Simulation summary

At the DFT-PBEsol level, hexagonal Sc3Ni7B2 (space group #194) shows a theoretical band gap of 0.0 eV.
At the r²SCAN+rVV10 level, rhombohedral KSr7As3Te3 (space group #146) shows an energy of formation of -1.6 eV per atom.
According to r²SCAN+rVV10, trigonal K2Sc6Te9 (space group #164) has a shear modulus of 25 GPa and a Young's modulus of 62 GPa.
At the r²SCAN+rVV10 level, trigonal (COS)(PF5)7 (space group #156) shows a volume of 13 Å³ per atom.
According to r²SCAN+rVV10, 4Hb-TaSe2 (space group P63/mmc) has a density of 8.51 g/cm³, an energy above competing phases of 9 meV/atom, a cohesive energy of 5.51 eV/atom and a states at Fermi level of 0.44 per eV per atom. Measurements on TaSe2 (2H, P63/mmc) find a density of 8.66 g/cm³.
According to DFT-r2SCAN, the (100) face of cubic NbNi6Si (space group #221) (no spin) has a surface energy of 2.4 J/m².
At the DFT-r2SCAN level, the (111) face of orthorhombic BeIr2O4 (space group #62) (remark: may be polar) shows a surface energy of 1.9 J/m².
At the r²SCAN+rVV10 level, the (110) surface of MgZn2TeSe2 (space group Cmc21) shows a surface energy of 0.5 J/m².
At the r²SCAN+rVV10 level, the (121) surface of CsSnCl3 (space group Pnma) shows a surface energy of 0.2 J/m².
According to DFT-HSE06, tetragonal CuBe2GaS4 (space group #82) has a volume of 16 Å³ per atom.
According to DFT-r2SCAN, monoclinic ScTi3Ni3Pt9 (space group #12) has a density of 15.25 g/cm³, an energy above competing phases of 38 meV/atom, a cohesive energy of 6.07 eV/atom and a states at Fermi level of 0.41 per eV per atom.
At the r²SCAN+rVV10 level, cubic Cs3Ga7Si6Sb4 (space group #216) shows a net moment of 0.0 μB per atom.
According to DFT-r2SCAN, the (201) face of tetragonal CaB2C2 (space group #127) has a work function of 4.0 eV.
According to r²SCAN+rVV10, K16Cd8Te15 (space group P1) has a net moment of 0.0 μB per atom.
At the DFT-HSE06 level, orthorhombic ThZr2N4 (space group #62) shows a theoretical band gap of 1.2 eV.
At the r²SCAN+rVV10 level, CuGa5S8 (space group P-42m) shows a volume of 20 Å³ per atom.
According to DFT-r2SCAN, the (101) surface of Tl3VO4 (space group I-42m) (another cut) (remark: perhaps lowered by a distortion) has a surface energy of 0.0 J/m².
According to r²SCAN+rVV10, rhombohedral ordered Cd0.25Zn0.75GaSbTe (space group #160) has a net moment of 0.0 μB per atom.
At the DFT-r2SCAN level, SiPoO4 (space group I41/amd) shows a volume of 12 Å³ per atom.
According to DFT-r2SCAN, the (321) face of cubic NbIn4 (space group #229) has a surface energy of 0.9 J/m².
At the DFT-r2SCAN level, rhombohedral CsNdTe2 (space group #166) (remark: 4f moments left out) shows a net moment of 0.0 μB per atom.
At the r²SCAN+rVV10 level, a neutral O vacancy in Ba2PbTiO6 (space group Fm-3m) shows a change of the net moment by a vacancy of 0.00 μB.
At the r²SCAN+rVV10 level, triclinic Li2Sn3O7 (space group #2) shows a density of 5.62 g/cm³, an energy above competing phases of 91 meV/atom and a cohesive energy of 4.74 eV/atom.
At the G₀W₀@r²SCAN (with r²SCAN's spin-orbit coupling added) level, orthorhombic ordered In0.5GaAl0.5O3 (space group #33) shows a theoretical least direct gap by G0W0 with spin-orbit coupling of 5.03 eV and a theoretical excess of the least direct gap over the band gap by G0W0 with spin-orbit coupling of 0.05 eV.
According to r²SCAN+rVV10, the (11-20) surface of ZnAlAsS (space group R3m) has an ionization potential of 5.8 eV.
According to r²SCAN+rVV10, tetragonal ordered In0.5Al0.5P (space group #92) has an energy of formation of -0.5 eV per atom.
At the DFT-r2SCAN level, the (001) surface of KNaLa2V2O8 (space group P4/nmm) shows an ionization potential of 1.4 eV.
According to r²SCAN+rVV10, monoclinic RbLi2Bi3Te3S3 (space group #12) has a volume of 30 Å³ per atom.
At the r²SCAN+rVV10 level, the (010) face of orthorhombic Al5As3S3 (space group #24) shows an ionization potential of 6.4 eV.
According to r²SCAN+rVV10, the (213) face of tetragonal LiCu2SbS4 (space group #82) (remark: may be polar) has a surface energy of 0.6 J/m².
According to DFT-r2SCAN, tetragonal KBaScWO6 (space group #129) has a volume of 13 Å³ per atom.
According to r²SCAN+U, triclinic Na2Ni7O14 (space group #2) has an energy of formation of -1.0 eV per atom.